Crystal  Symmetry  Theory  Formation energy [eV/atom]  lab value
Os2IrB2  #139  DFT-LDA  0.0  -
fluorite-type lead(IV) oxide  -  r²SCAN+rVV10  -0.9  PbO2 (P42/mnm): formation enthalpy -276.65 kJ/mol (298 K)
UPt3  #166  r2SCAN meta-GGA  -0.9  -
LaLuSb2  #166  r²SCAN+rVV10  -1.4  -